Simulation summary

When YScGaN$_{3}$ in P3m1 is calculated with WC, the computed E$_{g}$ is 0.76 eV. We ran DFT (PBEsol) on Sn3SSeTe in I4mm (-1% biaxial strain in the (100) plane) and found that its computed E$_{g}$ is 0.00 eV.